Calculated properties

## C6H14N4O4Te2 (P-1, No. 2)
r2SCAN+D3(BJ) results
first-shell O bond distance (max.): 1.446 angstrom

## CO2 (Pbcn, No. 60), at a pressure of 4 GPa
HSE06+D3 results
first-shell O bond distance (max.): 1.160 angstrom
relative change in volume ΔV/V_0: -22.54 %

## NOCl (Pnma, No. 62), at a pressure of 4 GPa
HSE06+D3 results
first-shell O bond distance (max.): 1.114 angstrom
relative change in volume ΔV/V_0: -19.38 %

## C2H18CdN2O12S2 (P-1, No. 2), under biaxial strain of -0.8% in the (001) plane
HSE06+D3 results
first-shell O bond distance (max.): 1.479 angstrom

## Ca3Cu2O5 (Immm), +1% biaxial strain in the (010) plane
r2SCAN results
first-shell O bond distance (max.): 1.961 angstrom
lattice strain Δd/d_0 of the (010) planes: -0.566 %

## SO2Cl2 (Fdd2), at 2 GPa
HSE06+D3 results
first-shell O bond distance (max.): 1.407 angstrom
relative change in volume ΔV/V_0: -14.10 %

## PtSi2O4 (P21/c, No. 14), -1% uniaxial strain parallel to [100]
r2SCAN+rVV10 results
first-shell O bond distance (max.): 2.194 angstrom
average transverse strain: 0.317 %

## C20H17ClN2O4 (P1, No. 1)
rVV10 results
first-shell O bond distance (max.): 1.501 angstrom

## C7H5Br2NO2 (P-1, No. 2), at a pressure of 2 GPa
r2SCAN+D3(BJ) results
first-shell O bond distance (max.): 1.003 angstrom
relative change in volume ΔV/V_0: -10.56 %

## SeO2 (P212121, No. 19), at a pressure of 2 GPa
HSE06+D3 results
first-shell O bond distance (max.): 1.840 angstrom
relative change in volume ΔV/V_0: -8.527 %

## HfTaTi2O8 (C2/m, No. 12), under biaxial strain of +1.5% in the (001) plane
r2SCAN results
first-shell O bond distance (max.): 2.084 angstrom
lattice strain Δd/d_0 of the (001) planes: -1.822 %

## Pd3ZnO6 (Cmmm, No. 65)
HSE06 results
first-shell O bond distance (max.): 2.163 angstrom